First-principles data

compound  symmetry  theory  nanoparticle formation energy ΔE_f at a size of 5 nm, using slab models relaxed only with a machine-learned interatomic potential [eV/atom]
NdTaO4 (neodymium tantalate)  No. 14  r²SCAN, with faces that a learned potential relaxed and DFT didn't  -3.360